* KVBr3 [P63/mmc]: r²SCAN+U+rVV10 volume 28.9 Å³/atom
* hexagonal thulium orthoferrite [P6₃cm]: r²SCAN+U (remark: 4f levels left out; 4f moments left out) gap slope with pressure -0.8 meV/GPa, calculated gap slope with log volume 0.15 eV, calculated least direct gap slope with log volume 0.33 eV, log moment slope with log volume 0.09, hydrostatic bulk modulus 180 GPa
* cubic Ba₂RhHfO₆ [Fm3̄m]: r2SCAN shear modulus 96.7 GPa, Young's modulus 245 GPa, Poisson ratio 0.27, density 7.97 g/cm³, hydrostatic bulk modulus 174 GPa, universal anisotropy index 0.04
* monoclinic CsRbMgBr₄ [P2₁/m]: r²SCAN+rVV10 mean Bader charge (Cs) 0.86 e, mean Bader charge (Rb) 0.85 e, mean Bader charge (Mg) 1.68 e, mean Bader charge (Br) -0.85 e
* rhombohedral KNaIn₂Br₆ [R3]: HSE06 calculated band gap 2.22 eV
* Cu3Au8Al2 [C2/m]: r2SCAN colour CIELAB (L*) 83, colour CIELAB (a*) 0.00, colour CIELAB (b*) 7, colour CIELAB (C*) 7
* trigonal K₂MgRuH₆ [P3̄m1]: r2SCAN formation energy -0.41 eV/atom
* CaLaY2Ru [P4/mmm]: r2SCAN volume 33.6 Å³/atom